zinc-blende AlP, H_i, q = -1, defect density 1×10²⁰ cm⁻³, without phonon-carrier scattering
functional: PBEsol (partly with r2SCAN force constants) + T-matrix and Boltzmann transport
remark: the same calculation in r2SCAN missed its lab check on dopants that give free carriers; the defect's scattering is probably a little low; rough, as an atom is too loosely held to be harmonic
LTC at room temperature with a 20 nm boundary MFP: 9.76 W/(m·K)
LTC at room temperature with a 100 nm boundary MFP: 19.5 W/(m·K)
LTC at room temperature with a 1000 nm boundary MFP: 30.4 W/(m·K)

zinc-blende InAs (F-43m, No. 216), H_As, q = 0, H displaced into an interstitial–vacancy-like geometry, n_def = 1 × 10²⁰ cm⁻³
functional: r2SCAN + T-matrix and Boltzmann transport
remark: this method missed its lab check; the host's gap nearly or wholly closes in this functional
LTC at room temperature with a 20 nm boundary MFP: 2.26 W/(m·K)
LTC at room temperature with a 100 nm boundary MFP: 3.79 W/(m·K)
LTC at room temperature with a 1000 nm boundary MFP: 6.22 W/(m·K)

monoclinic HfO2 (P21/c), Fe on Hf's site, charge -2, 4 unpaired electrons, no free-carrier scattering, 1e20 defects/cm³, averaged over directions
functional: r2SCAN + T-matrix and Boltzmann transport
remark: this method missed its lab check on dopants that give free carriers; leaves out scattering by the defect's spin or reorientation; the host's anharmonic force constants fit less well than usual
lattice thermal conductivity κL at room temperature in the mass-only approximation for defect scattering: 12.4 W/(m·K)

Ga1 In1 O4 Zn1 (R3m, No. 160), K_In, ordered cell, q = -2, no phonon-electron scattering, isotropic average
functional: HSE06 (partly with r2SCAN force constants) + T-matrix and Boltzmann transport
remark: the same calculation in r2SCAN missed its lab check on dopants that give free carriers; the defect's scattering is probably a little low; the real, disordered material conducts heat much less well
lattice thermal conductivity at room temperature for a defect concentration of 1 × 10¹⁷ cm⁻³: 24.6 W/(m·K)
lattice thermal conductivity κL (300 K, 1e18 defects/cm³): 24.6 W/(m·K)
κL at room temperature with 1 × 10¹⁹ defects/cm³: 24.2 W/(m·K)
lattice thermal conductivity κL (300 K, 1e20 defects/cm³): 21.4 W/(m·K)
kL (300 K, defect conc. 1e21 cm⁻³): 12.9 W/(m·K)

Te1 Zn1 (F-43m, No. 216), Ga_Zn, q = +1, defect density 1×10²⁰ cm⁻³, without phonon-carrier scattering
functional: r2SCAN + T-matrix and Boltzmann transport
remark: this method missed its lab check on dopants that give free carriers
lattice thermal conductivity κL at room temperature in the mass-only approximation for defect scattering: 18.1 W/(m·K)

bixbyite In2O3, Pt_In, In site of S6 symmetry, charge state +2, 1 unpaired electrons, carrier scattering excluded, 1×10^20 cm^-3 defects
functional: HSE06 (partly with r2SCAN force constants) + T-matrix and Boltzmann transport
remark: the same calculation in r2SCAN missed its lab check on dopants that give free carriers; leaves out scattering by the defect's spin or reorientation
lattice thermal conductivity κL at room temperature in the mass-only approximation for defect scattering: 11.9 W/(m·K)

4H-SiC, Pd_Si, 4H, hex. Si site, net charge +2, 1E+20 defects/cc, excl. free-carrier scattering, orientation avg.
functional: HSE06 (partly with r2SCAN force constants) + T-matrix and Boltzmann transport
remark: the same calculation in r2SCAN missed its lab check on dopants that give free carriers; the defect's scattering is probably a little low; from a small supercell, whose images affect the defect strongly
LTC at room temperature with a 20 nm boundary MFP: 25.2 W/(m·K)
LTC at room temperature with a 100 nm boundary MFP: 53.1 W/(m·K)
LTC at room temperature with a 1000 nm boundary MFP: 86.6 W/(m·K)

zinc-blende Ge0.5Si0.5, Au_Si, ordered model, q = +1, n_def = 1×10²⁰ cm⁻³, without phonon-carrier scattering
functional: PBEsol (partly with r2SCAN force constants) + T-matrix and Boltzmann transport
remark: the same calculation in r2SCAN missed its lab check on dopants that give free carriers; rough, as its electronic state depends on the k-points; the real, disordered material conducts heat much less well; the force constants are rough
lattice thermal conductivity κL at room temperature in the mass-only approximation for defect scattering: 39.5 W/(m·K)
lattice thermal conductivity at room temperature with defect scattering from force-constant changes only: 22.3 W/(m·K)

periclase (MgO), Sb_Mg, charge state -1, free-carrier scattering neglected
functional: r2SCAN + T-matrix and Boltzmann transport
remark: this method missed its lab check on dopants that give free carriers; the defect's scattering is probably a little low; may not be converged in the phonon mesh
lattice thermal conductivity at room temperature for a defect concentration of 1 × 10¹⁷ cm⁻³: 53.5 W/(m·K)
lattice thermal conductivity κL (300 K, 1e18 defects/cm³): 51.8 W/(m·K)
κL at room temperature with 1 × 10¹⁹ defects/cm³: 44.7 W/(m·K)
lattice thermal conductivity κL (300 K, 1e20 defects/cm³): 24.4 W/(m·K)
kL (300 K, defect conc. 1e21 cm⁻³): 6.47 W/(m·K)

beta-Ga2O3, Nb_Ga, octahedral Ga site, charge state +1, 1 unpaired electron, no free-carrier scattering, direction-averaged
functional: PBEsol (partly with r2SCAN force constants) + T-matrix and Boltzmann transport
remark: the same calculation in r2SCAN missed its lab check on dopants that give free carriers; the defect's scattering is probably a little low; leaves out scattering by the defect's spin or reorientation
lattice thermal conductivity at room temperature for a defect concentration of 1 × 10¹⁷ cm⁻³: 17.0 W/(m·K)
lattice thermal conductivity κL (300 K, 1e18 defects/cm³): 16.9 W/(m·K)
κL at room temperature with 1 × 10¹⁹ defects/cm³: 16.8 W/(m·K)
lattice thermal conductivity κL (300 K, 1e20 defects/cm³): 15.5 W/(m·K)
kL (300 K, defect conc. 1e21 cm⁻³): 10.7 W/(m·K)

wurtzite GaN (P6_3mc, No. 186), Nb_Ga, q = +1, S = 1/2, n_def = 1 × 10²⁰ cm⁻³, no scattering by free electrons or holes
functional: r2SCAN + T-matrix and Boltzmann transport
remark: this method missed its lab check on dopants that give free carriers; the defect's scattering is probably a little low; leaves out scattering by the defect's spin or reorientation
300 K lattice thermal conductivity k⊥c: 104 W/(m·K)
lattice contribution to the thermal conductivity in the c direction at room temperature: 102 W/(m·K)

rutile SnO2 (P42/mnm), interstitial Cu, charge +2, 1 unpaired electron, no free-carrier scattering, 1e20 defects/cm³
functional: r2SCAN + T-matrix and Boltzmann transport
remark: this method missed its lab check on dopants that give free carriers; the defect's scattering is probably a little low; leaves out scattering by the defect's spin or reorientation
300 K lattice thermal conductivity k⊥c: 25.6 W/(m·K)
lattice contribution to the thermal conductivity in the c direction at room temperature: 38.2 W/(m·K)

wurtzite ZnO (P63mc), Ru on Zn's site, charge +2, no free-carrier scattering, 1e20 defects/cm³, averaged over directions
functional: r2SCAN + T-matrix and Boltzmann transport
remark: this method missed its lab check on dopants that give free carriers
lattice thermal conductivity κL at room temperature in the mass-only approximation for defect scattering: 43.9 W/(m·K)

alpha-Al2O3, N_i, charge state +3, free-carrier scattering neglected, defect concentration 1 × 10²⁰ cm⁻³, directionally averaged
functional: HSE06 (partly with r2SCAN force constants) + T-matrix and Boltzmann transport
remark: the same calculation in r2SCAN missed its lab check on dopants that give free carriers; the defect's scattering is probably a little low
LTC at room temperature with a 20 nm boundary MFP: 9.62 W/(m·K)
LTC at room temperature with a 100 nm boundary MFP: 14.8 W/(m·K)
LTC at room temperature with a 1000 nm boundary MFP: 21.9 W/(m·K)

zinc-blende GaAs (F-43m), interstitial Mn, charge +2, 5 unpaired electrons, no free-carrier scattering, 1e20 defects/cm³
functional: PBEsol (partly with r2SCAN force constants) + T-matrix and Boltzmann transport
remark: the same calculation in r2SCAN missed its lab check on dopants that give free carriers; the defect's scattering is probably a little low; leaves out scattering by the defect's spin or reorientation
lattice thermal conductivity κL at room temperature with the defect modeled as a massless force-constant perturbation: 28.6 W/(m·K)